Calculated properties

Compound; Space group; Case; Functional; Result
CdI2; -; sheet, +3% biaxial strain in its plane; DFT-PBEsol; "average nearest-neighbor distance ⟨d_NN⟩ 3.005 angstrom; height difference Δz between the highest and lowest atoms 3.297 angstrom; shortest center-to-vertex distance in the Cd coordination polyhedron 3.005 angstrom; longest Cd bond length in the first coordination shell 3.005 angstrom"
Au2PdIn3Sn6; Cm, #8; (100) biaxial strain, ε_∥ = +1.5%, ε_⊥ = 0; DFT-PBEsol; "average nearest-neighbor distance ⟨d_NN⟩ 2.821 angstrom; shortest center-to-vertex distance in the Au coordination polyhedron 2.826 angstrom; longest Au bond length in the first coordination shell 2.992 angstrom"
La3AgGeS7; P6_3, #173; (0001) biaxial strain, ε_∥ = +2%, ε_⊥ = 0; DFT-r2SCAN; "average nearest-neighbor distance ⟨d_NN⟩ 2.488 angstrom; shortest center-to-vertex distance in the Ag coordination polyhedron 2.465 angstrom; longest Ag bond length in the first coordination shell 2.465 angstrom"
Al3As2Sb; P3m1; +1.5% biaxial strain in the (10-10) plane, other dimensions held; DFT-r2SCAN; "average nearest-neighbor distance ⟨d_NN⟩ 2.516 angstrom; shortest center-to-vertex distance in the Al coordination polyhedron 2.490 angstrom; longest Al bond length in the first coordination shell 2.695 angstrom"
BaSrHfPbO6; Pmmm, #47; in the unit cell of BaSrHfTiO6; DFT-PBE; "average nearest-neighbor distance ⟨d_NN⟩ 2.190 angstrom; avg. NN distance at the Pb site (5 neighbors) 2.070 angstrom"
Fe2Co2Ni; I4mm, #107; shear strain of +1.2% between the [110] and [001] directions; DFT-PBEsol; "average nearest-neighbor distance ⟨d_NN⟩ 2.386 angstrom; shortest center-to-vertex distance in the Fe coordination polyhedron 2.391 angstrom; longest Fe bond length in the first coordination shell 2.808 angstrom"
SrEu3O4; Pm-3m, #221; in the unit cell of BaEu3O4; DFT-PBE; "average nearest-neighbor distance ⟨d_NN⟩ 2.606 angstrom; avg. NN distance at the Sr site (6 neighbors) 2.606 angstrom"
LuLaRu6Si4; P6/mmm, #191; (0001) biaxial strain, ε_∥ = -3%, ε_⊥ = 0; DFT-r2SCAN; "average nearest-neighbor distance ⟨d_NN⟩ 2.502 angstrom; shortest center-to-vertex distance in the Si coordination polyhedron 2.371 angstrom; longest Si bond length in the first coordination shell 2.404 angstrom"
MnFePtCo; Pmmm, #47; (100) biaxial strain, ε_∥ = +1%, ε_⊥ = 0; DFT-PBEsol; "average nearest-neighbor distance ⟨d_NN⟩ 2.575 angstrom; shortest center-to-vertex distance in the Mn coordination polyhedron 2.574 angstrom; longest Mn bond length in the first coordination shell 2.612 angstrom"
Ni2Si; P-62m, #189; in the unit cell of Pt2Si; DFT-PBEsol; "average nearest-neighbor distance ⟨d_NN⟩ 2.445 angstrom; average distance from the Ni site to its first coordination shell 2.674 angstrom"
YGaAl2O6; Pm, #6; in the unit cell of InGaAl2O6; DFT-PBEsol; "average nearest-neighbor distance ⟨d_NN⟩ 1.866 angstrom; average distance from the Y site to its first coordination shell 2.130 angstrom"
hexagonal BN; -; +3% axial strain along [0001] at fixed cross-section; r2SCAN+rVV10; "average nearest-neighbor distance ⟨d_NN⟩ 1.444 angstrom; shortest center-to-vertex distance in the B coordination polyhedron 1.444 angstrom; longest B bond length in the first coordination shell 1.444 angstrom"
Sb8Se6Te5S; -; sheet, +2% biaxial strain in its plane; DFT (LDA); "average nearest-neighbor distance ⟨d_NN⟩ 2.729 angstrom; height difference Δz between the highest and lowest atoms 10.98 angstrom; shortest center-to-vertex distance in the Te coordination polyhedron 2.824 angstrom; longest Te bond length in the first coordination shell 3.336 angstrom"
SnSiGe2O8; P-1, #2; (001) biaxial strain, ε_∥ = +1%, ε_⊥ = 0; DFT-r2SCAN; "average nearest-neighbor distance ⟨d_NN⟩ 1.852 angstrom; shortest center-to-vertex distance in the Si coordination polyhedron 1.795 angstrom; longest Si bond length in the first coordination shell 1.850 angstrom"
MnPdTi2O6; R3, #146; in the unit cell of MnNiTi2O6; DFT-PBEsol; "average nearest-neighbor distance ⟨d_NN⟩ 1.913 angstrom; avg. NN distance at the Pd site (6 neighbors) 2.188 angstrom"
marcasite-type OsAs2; -; (010) biaxial strain, ε_∥ = +1.5%, ε_⊥ = 0; DFT-PBEsol; "average nearest-neighbor distance ⟨d_NN⟩ 2.456 angstrom; shortest center-to-vertex distance in the Os coordination polyhedron 2.456 angstrom; longest Os bond length in the first coordination shell 2.506 angstrom"
NiCuAl; I4mm, #107; (100) biaxial strain, ε_∥ = +2%, ε_⊥ = 0; DFT-PBEsol; "average nearest-neighbor distance ⟨d_NN⟩ 2.481 angstrom; shortest center-to-vertex distance in the Cu coordination polyhedron 2.528 angstrom; longest Cu bond length in the first coordination shell 2.967 angstrom"
Ba2ZrTiO6; Fm-3m, #225; (110) biaxial strain, ε_∥ = +1.6%, ε_⊥ = 0; DFT-PBEsol; "average nearest-neighbor distance ⟨d_NN⟩ 2.187 angstrom; shortest center-to-vertex distance in the O coordination polyhedron 1.993 angstrom; longest O bond length in the first coordination shell 2.125 angstrom"
SnSi3; P-4m2, #115; shear strain of +1.2% between the [001] and [100] directions; DFT-PBEsol; "average nearest-neighbor distance ⟨d_NN⟩ 2.428 angstrom; shortest center-to-vertex distance in the Si coordination polyhedron 2.385 angstrom; longest Si bond length in the first coordination shell 2.560 angstrom"
TaWC2; R-3m, #166; shear strain of +2.25% between the [11-20] and [0001] directions; DFT (LDA); "average nearest-neighbor distance ⟨d_NN⟩ 2.162 angstrom; shortest center-to-vertex distance in the W coordination polyhedron 2.156 angstrom; longest W bond length in the first coordination shell 2.197 angstrom"
NaAu; Fd-3m, #227; in the unit cell of NaIn; DFT-PBE; "average nearest-neighbor distance ⟨d_NN⟩ 3.231 angstrom; avg. NN distance at the Au site (8 neighbors) 3.231 angstrom"
B2 AlRu; Pm-3m; on the lattice of TiRu; DFT-PBEsol; "average nearest-neighbor distance ⟨d_NN⟩ 2.638 angstrom; avg. NN distance at the Al site (8 neighbors) 2.638 angstrom"
GaAlP2; R3m, #160; (0001) biaxial strain, ε_∥ = -4.5%, ε_⊥ = 0; DFT-PBE; "average nearest-neighbor distance ⟨d_NN⟩ 2.260 angstrom; shortest center-to-vertex distance in the P coordination polyhedron 2.194 angstrom; longest P bond length in the first coordination shell 2.326 angstrom"
Mg5In; P-62m, #189; +1.5% axial strain along [0001] at fixed cross-section; DFT-PBE; "average nearest-neighbor distance ⟨d_NN⟩ 3.204 angstrom; shortest center-to-vertex distance in the In coordination polyhedron 3.206 angstrom; longest In bond length in the first coordination shell 3.208 angstrom"